* a free-standing (010) film of 6 cation layers cut from polar orthorhombic (Pca21) HfO2, polar axis c, 2×1 cell, bare, doped with 1 Si for Hf per 53 Å² cell, dopants in the second cation layer at the face with the higher vacuum level before doping: r2SCAN+rVV10 (remark: not checked against measurements) ΔE_sol (reactant α-cristobalite, product m-HfO2) 0.570 eV per Si, doping-induced change in the vacuum-level step (face with the higher undoped vacuum level minus face with the lower) -0.28 eV